{"compound": "Ba2CaP2", "space_group": "Ibam", "method": "DD-r2SCANH with spin-orbit coupling", "calculated band gap [eV]": 1.43}
{"compound": "BiNi2InO6", "space_group": "R3", "method": "r2SCAN+rVV10", "magnetic moment [μB/atom]": 0.00}